Calculated properties

## lanthanum platinum telluride La6PtTe5 (C2/m, No. 12)
HSE06 results
computed band-gap energy: 0.00 eV

## Fe3GaAl (R-3m)
r2SCAN results
Fe 3d projected DOS at the Fermi level (states/eV per Fe atom): 0.54
Ga 4s projected DOS at the Fermi level (states/eV per Ga atom): 0.035
Ga 4p projected DOS at the Fermi level (states/eV per Ga atom): 0.30
Al 3p projected DOS at the Fermi level (states/eV per Al atom): 0.20

## cesium lead aluminum chloride CsPb2AlCl8 (P-1, No. 2)
r²SCAN+rVV10 results
EFG tensor eigenvalue Vzz for Al: 0.68 ×10²¹ V/m²
asymmetry parameter of the electric field gradient at Al: 0.12
unsigned quadrupole coupling constant (QCC) of Al: 2.41 MHz
maximum aluminum nuclear quadrupole resonance (NQR) frequency: 0.722 MHz

## intermetallic Sr5Pb3 (I4/mcm, No. 140)
r2SCAN results
Sr 4d projected DOS at the Fermi level (states/eV per Sr atom): 0.16
Pb 6s projected DOS at the Fermi level (states/eV per Pb atom): 0.002
Pb 6p projected DOS at the Fermi level (states/eV per Pb atom): 0.33